Calculated properties

Q: What does a collision-limit estimate on ωB97M-V//PBE0-D3(BJ) give for the gas-phase reaction W(SiMe3)Cl5 → WCl5 + SiMe3 (remark: not checked against measurements; spin-orbit coupling is treated only roughly)?
A: The log10 of an upper bound on the high-pressure rate constant in s⁻¹ (200 °C) is 3.0, the log10 of an upper bound on the high-pressure rate constant in s⁻¹ (300 °C) is 5.7 and the log10 of an upper bound on the high-pressure rate constant in s⁻¹ (400 °C) is 7.7.

Q: What does a collision-limit estimate on r2SCAN-D4//PBE0-D3(BJ) give for the gas-phase reaction MoF5(SMe) → MoF5 + SMe (remark: not checked against measurements)?
A: The log10 of an upper bound on the high-pressure rate constant in s⁻¹ (200 °C) is 0.5, the log10 of an upper bound on the high-pressure rate constant in s⁻¹ (300 °C) is 3.8 and the log10 of an upper bound on the high-pressure rate constant in s⁻¹ (400 °C) is 6.1.

Q: What does a collision-limit estimate on CCSD(T)//PBE0-D3(BJ) give for the gas-phase reaction TaBr → Ta + Br (remark: not checked against measurements; spin-orbit coupling is treated only roughly; a ground state's spin is unsure)?
A: The log10 of an upper bound on the high-pressure rate constant in s⁻¹ (200 °C) is -22.4, the log10 of an upper bound on the high-pressure rate constant in s⁻¹ (300 °C) is -16.0 and the log10 of an upper bound on the high-pressure rate constant in s⁻¹ (400 °C) is -11.4.

Q: What does a collision-limit estimate on PBE0-D3(BJ) give for the gas-phase reaction Si(SiH3)F3 → SiF3 + SiH3 (remark: not checked against measurements)?
A: The log10 of an upper bound on the high-pressure rate constant in s⁻¹ (200 °C) is -18.5, the log10 of an upper bound on the high-pressure rate constant in s⁻¹ (300 °C) is -12.1 and the log10 of an upper bound on the high-pressure rate constant in s⁻¹ (400 °C) is -7.6.

Task: estimate the a collision-limit estimate on PBE0-D3(BJ) result for the gas-phase reaction BCl2(NMe2) → BCl(NMe2) + Cl (remark: not checked against measurements).
Answer: log10 of an upper bound on the high-pressure rate constant in s⁻¹ (200 °C) -36.9, log10 of an upper bound on the high-pressure rate constant in s⁻¹ (300 °C) -27.4 and log10 of an upper bound on the high-pressure rate constant in s⁻¹ (400 °C) -20.8

Q: What does a collision-limit estimate on ωB97M(2)//PBE0-D3(BJ) give for the gas-phase reaction InI → In + I (remark: not checked against measurements; spin-orbit coupling is treated only roughly)?
A: The log10 of an upper bound on the high-pressure rate constant in s⁻¹ (200 °C) is -19.9, the log10 of an upper bound on the high-pressure rate constant in s⁻¹ (300 °C) is -13.9 and the log10 of an upper bound on the high-pressure rate constant in s⁻¹ (400 °C) is -9.8.

Task: estimate the a collision-limit estimate on r2SCAN-D4//PBE0-D3(BJ) result for the gas-phase reaction ZrCl4(thf) → ZrCl4 + THF (thf: tetrahydrofuran) (remark: not checked against measurements).
Answer: log10 of an upper bound on the high-pressure rate constant in s⁻¹ (200 °C) 8.8, log10 of an upper bound on the high-pressure rate constant in s⁻¹ (300 °C) 10.4 and log10 of an upper bound on the high-pressure rate constant in s⁻¹ (400 °C) 11.5

Task: estimate the a collision-limit estimate on r2SCAN-D4//PBE0-D3(BJ) result for the gas-phase reaction SnCl3(NH2) → SnCl3 + NH2 (remark: not checked against measurements).
Answer: log10 of an upper bound on the high-pressure rate constant in s⁻¹ (200 °C) -12.4, log10 of an upper bound on the high-pressure rate constant in s⁻¹ (300 °C) -7.1 and log10 of an upper bound on the high-pressure rate constant in s⁻¹ (400 °C) -3.4

Task: estimate the a collision-limit estimate on r2SCAN-D4//PBE0-D3(BJ) result for the gas-phase reaction SiHF3 → SiHF2 + F (remark: not checked against measurements).
Answer: log10 of an upper bound on the high-pressure rate constant in s⁻¹ (200 °C) -55.2, log10 of an upper bound on the high-pressure rate constant in s⁻¹ (300 °C) -42.5 and log10 of an upper bound on the high-pressure rate constant in s⁻¹ (400 °C) -33.5

Q: What does a collision-limit estimate on PBE0-D3(BJ) give for the gas-phase reaction W(nPr)F5 → WF5 + nPr (remark: not checked against measurements)?
A: The log10 of an upper bound on the high-pressure rate constant in s⁻¹ (200 °C) is -0.2, the log10 of an upper bound on the high-pressure rate constant in s⁻¹ (300 °C) is 3.4 and the log10 of an upper bound on the high-pressure rate constant in s⁻¹ (400 °C) is 6.0.

Q: What does a collision-limit estimate on PBE0-D3(BJ) give for the gas-phase reaction HfEt(NMe2)3 → Hf(NMe2)3 + Et (remark: not checked against measurements)?
A: The log10 of an upper bound on the high-pressure rate constant in s⁻¹ (200 °C) is -13.2, the log10 of an upper bound on the high-pressure rate constant in s⁻¹ (300 °C) is -7.5 and the log10 of an upper bound on the high-pressure rate constant in s⁻¹ (400 °C) is -3.5.

Q: What does a collision-limit estimate on ωB97M-V//PBE0-D3(BJ) give for the gas-phase reaction Si(SiH3)(NMe2)3 → Si(NMe2)3 + SiH3 (remark: not checked against measurements)?
A: The log10 of an upper bound on the high-pressure rate constant in s⁻¹ (200 °C) is -17.7, the log10 of an upper bound on the high-pressure rate constant in s⁻¹ (300 °C) is -11.4 and the log10 of an upper bound on the high-pressure rate constant in s⁻¹ (400 °C) is -7.0.

Q: What does a collision-limit estimate on ωB97M-V//PBE0-D3(BJ) give for the gas-phase reaction V(SiMe3)Cl3 → VCl3 + SiMe3 (remark: not checked against measurements; unsure, as CCSD(T) disagrees)?
A: The log10 of an upper bound on the high-pressure rate constant in s⁻¹ (200 °C) is 0.7, the log10 of an upper bound on the high-pressure rate constant in s⁻¹ (300 °C) is 3.9 and the log10 of an upper bound on the high-pressure rate constant in s⁻¹ (400 °C) is 6.1.

Q: What does a collision-limit estimate on ωB97M(2)//PBE0-D3(BJ) give for the gas-phase reaction AlMeCl2(NHMe2) → AlMeCl2 + HNMe2 (remark: not checked against measurements)?
A: The log10 of an upper bound on the high-pressure rate constant in s⁻¹ (200 °C) is 1.4, the log10 of an upper bound on the high-pressure rate constant in s⁻¹ (300 °C) is 4.4 and the log10 of an upper bound on the high-pressure rate constant in s⁻¹ (400 °C) is 6.4.

Task: estimate the a collision-limit estimate on ωB97M-V//PBE0-D3(BJ) result for the gas-phase reaction MoEt6 → MoEt5 + Et (remark: not checked against measurements).
Answer: log10 of an upper bound on the high-pressure rate constant in s⁻¹ (200 °C) 12.7

Q: What does a collision-limit estimate on CCSD(T)//PBE0-D3(BJ) give for the gas-phase reaction Rh(iPr-amd)(chd) → Rh(chd) + iPr-amd (chd: 1,3-cyclohexadiene, iPr-amd: N,N'-diisopropylacetamidinato) (remark: not checked against measurements; a structure keeps a stray imaginary mode)?
A: The log10 of an upper bound on the high-pressure rate constant in s⁻¹ (200 °C) is -27.6, the log10 of an upper bound on the high-pressure rate constant in s⁻¹ (300 °C) is -19.0 and the log10 of an upper bound on the high-pressure rate constant in s⁻¹ (400 °C) is -13.0.